Simulation summary

Hf5C4N (space group Immm), (010) surface, 6.9 Å film | DFT (r2SCAN) | mean nearest-neighbour distance: 2.250 Å | film thickness t from the outermost nuclear positions: 4.654 Å | minimum interatomic distance: 2.191 Å
monoclinic Cd3ZnS3Se (space group Cm) | optB88-vdW | directionally averaged hole effective mass (harmonic mean): 0.306 m_e